Simulation summary

| formula | space group | system | theory | remark | result |
|---|---|---|---|---|---|
| Fe3Sn2 | R-3m | - | MACE-MPA-0 (machine-learned potential) | - | E_form 0.01 eV/atom |
| AsB7N3P3 | Imm2 | - | DFT-HSE06 | - | maximum first-shell bond length around phosphorus 1.901 angstrom |
| C8H6N2O2S4 | P-1 | 6 GPa | HSE06+D3 | - | calculated E_gap 1.30 eV |
| C7H5NS5 | P-1 | - | r²SCAN+D4 | doubtful: the cells may differ in a second way, such as a distortion that only some of them made, so their differences needn't come from the stated change | hole conductivity effective mass (directional harmonic mean) 1.776 m_0 |
| C5H5NO3S | P21/c | - | HSE06+D3 | - | calculated lowest direct band-gap energy E_dir 4.357 eV |
| B4CoNi7 | Amm2 | ε_[001] = +2%, uniaxial | DFT-PBEsol | - | calculated E_gap 0.00 eV |
| CuNi | Pmma | on the lattice of CuPt | DFT-PBEsol | - | bulk modulus 57 GPa |
| SSe3SnZr | - | isolated sheet, uniaxial ΔL/L_0 = +2% along the in-plane direction orthogonal to a shortest lattice vector | DFT-PBEsol | - | strain energy 2.420 meV atom⁻¹; uniaxial membrane stress (negative in compression) 0.954 N/m |